{"formula": "SrSbF7", "sg": "P-1", "xc": "r²SCAN", "total magnetic moment per atom [μB per atom]": 0.00}
{"formula": "TiV2O7", "sg": "C2", "xc": "r²SCAN", "total magnetic moment per atom [μB per atom]": 0.00}
{"formula": "Ba₇O₈Pb", "sg": "No. 160", "xc": "r²SCAN", "total magnetic moment per atom [μB per atom]": 0.00}
{"formula": "Ba₃HfO₉Ti₂", "sg": "No. 164", "xc": "r²SCAN", "total magnetic moment per atom [μB per atom]": 0.00}
{"formula": "As₄Mn₃Ni₃O₁₆", "sg": "No. 155", "xc": "r2SCAN+U", "remark": "the magnetic order is undecided", "total magnetic moment per atom [μB per atom]": 0.23}
{"formula": "NbOs", "sg": "No. 123", "xc": "r²SCAN", "total magnetic moment per atom [μB per atom]": 0.00}
{"formula": "BNPdSr", "sg": "No. 129", "xc": "r²SCAN", "total magnetic moment per atom [μB per atom]": 0.00}
{"formula": "Se₄Sn₃Sr", "sg": "No. 166", "xc": "r2SCAN+rVV10", "total magnetic moment per atom [μB per atom]": 0.00}